The F(O)–Sr(Zr) complex in monoclinic ZrO₂ (P2₁/c) (charge 0, spin 1/2, on the O site with 3 Zr at a mean 2.09 Å, about C1 symmetry, nucleus: Zr with 7 O at 2.05 to 2.25 Å, 3.12 Å from the atom with the most spin) was studied in r2SCAN on HSE06 geometries (remark: this charge is never the stable one; the isotropic part is numerically unsure by about 3 MHz; the isotropic part lacks core polarization; in a test radical the isotropic part was over 25% off the all-electron value), where its isotropic ⁹¹Zr HFCC equals 4.23 MHz.